First-principles data

triclinic BiPbF₇ (P1̄) was studied in DFT-LDA (remark: doubtful: it includes the strain energy of another functional's geometry), where its ΔHf equals -2.0 eV/atom. Within DFT-LDA, cubic Hf₃Ru (Pm3̄n) is found to have a ΔHf of -0.2 eV/atom.